Simulation summary

formula & space group & theory & volume [Å³/atom] \\
\hline
Hg₂PdSb₂F₁₈ & P-3, #147 & r2SCAN+rVV10 & 13.7 \\
AcN₂ & P3₁21, #152 & DFT-r2SCAN & 16.1 \\